DFT results

Y8Ge5Te (space group I-4, no. 82) by r²SCAN → lattice parameter a 8.941 angstrom, cell length c 8.819 angstrom
Cd5Zn5S8Te2 (space group P1), Tl substituting for Cd (site 5 of 5), 1 in 10 by r²SCAN → lattice parameter a 4.105 angstrom, unit-cell edge length b 8.202 angstrom, cell length c 14.76 angstrom, doped-site bond distance d_avg, averaged over the 4 nearest neighbours 2.722 angstrom, change in cell volume per atom 1.227 %
Pb4Cd2O4BrCl3 (space group P1, no. 1) by r2SCAN+rVV10 → average distance between Br and its 2 nearest neighbours 2.860 angstrom
intermetallic NbWMn4 (space group F-43m, no. 216), Ti-on-W substitution, site fraction 1/4 by r²SCAN (remark: doubtful) → electronic DOS in a window of about ±0.4 eV centered on the Fermi energy 0.939 states/eV per atom, spin polarisation near the Fermi level 38.01 %, total spin moment per cell 24.55 μ_B, maximum spin magnetic moment on a single atom 1.887 μ_B
intermetallic Ta4Re2MoIr (space group Pmmm, no. 47) by HSE (remark: doubtful: the cell and its end members may not have kept one structure) → mixing energy relative to Ta4Mo3Ir and Ta4Re3Ir in the Pmmm structure -30.63 meV/atom
calcium lanthanum silicide CaLaSi2, (001)-oriented film, ca. 13 Å thick, in the ordered crystal's own setting, outermost Si sites occupied by Sn by HSE → electronic DOS in a window of about ±0.2 eV centered on the Fermi energy 0.389 states/eV per atom
Mg3Ir2Cu (space group Cmmm) by r²SCAN → lattice parameter a 4.288 angstrom, unit-cell edge length b 12.92 angstrom, cell length c 3.197 angstrom, calculated density 9.770 g/cm3, mean distance to the closest neighbouring atom 2.646 angstrom, shortest interatomic distance 2.614 angstrom
CaYAuAg (space group F-43m) by rMS-RPBEl (remark: doubtful: it includes the strain energy of another functional's geometry) → enthalpy of formation -0.57 eV atom⁻¹
ScBiS2 (space group P1), neutral H interstitial, 32-atom cell, from the pure elements by DFT-LDA (remark: doubtful: it includes the strain energy of another functional's geometry) → E_f -0.22 eV
cesium copper gold chloride Cs2CuAuCl6 (space group I4/mmm, no. 139), (100) face, 3.6 Å slab by GGA-PBEsol → CBM depth below vacuum 4.99 eV
GaAl5P6 (space group R3), neutral P vacancy (site 2 of 4), 48-atom cell by DFT-LDA → total spin moment per cell 0.999 μ_B, maximum spin magnetic moment on a single atom 0.475 μ_B
scandium vanadium boride ScV3B8 (space group P6/mmm, no. 191), neutral vanadium antisite on the Sc site, 48-atom host supercell by GGA-PBEsol → electronic DOS in a window of about ±0.4 eV centered on the Fermi energy 0.354 states/eV per atom
ZrFe3Ge2 (space group P63/mmc), neutral Ge vacancy, 36-atom cell by GGA-PBEsol → electronic DOS in a window of about ±0.4 eV centered on the Fermi energy 0.737 states/eV per atom, spin polarisation near the Fermi level -16.74 %, total spin moment per cell 27.95 μ_B, maximum spin magnetic moment on a single atom 2.555 μ_B
Zr2Ta2MoC5 (space group Imm2), (010) surface, 6.8 Å film by GGA-PBEsol → electron work function 3.51 eV
LaAuAsH (space group P3m1, no. 156), (11-20) face, 8.7 Å slab by sX-LDA → computed bandgap energy 0.96 eV
ZrPtSe2Te2 (space group Cm, no. 8), 2D form, 1L nanosheet by DFT-LDA (remark: doubtful) → IP 5.12 eV
yttrium indium iodide YInI6 (space group C2, no. 5), 2D form, 1L nanosheet by HSE06+D3 → mean distance to the closest neighbouring atom 2.946 angstrom, thickness between the outermost atoms 3.450 angstrom, lattice parameter a 7.490 angstrom
V3Te (space group Pm-3n) by PBEsol+DMFT → largest paramagnetic-state d-shell local moment at long times 0.169 μ_B, largest equal-time local magnetic moment of any d shell 1.902 μ_B
Zr2NiSi3 (space group Fmmm) by HSE → electronic DOS in a window of about ±0.4 eV centered on the Fermi energy 0.204 states/eV per atom
LaGaAl2O6 (space group P-1) by r²SCAN → electron effective mass m* 0.45 m_e
ScInN2 (space group Pmc21) by LAK → electron effective mass m* 0.36 m_e
calcium ruthenium iridium oxide Ca2RuIrO6 (space group C2/m, no. 12) by DFT-LDA → electronic DOS in a window of about ±0.4 eV centered on the Fermi energy 0.664 states/eV per atom, spin polarisation near the Fermi level -1.84 %, maximum spin magnetic moment on a single atom 0.106 μ_B
CaO2 (calcium peroxide) (space group C2/c, no. 15), (010) face, 5.3 Å slab by r²SCAN → CBM depth below vacuum 1.08 eV
V2S (space group P4/nmm), sheet, 3 layers by DFT-LDA → electronic DOS in a window of about ±0.2 eV centered on the Fermi energy 0.752 states/eV per atom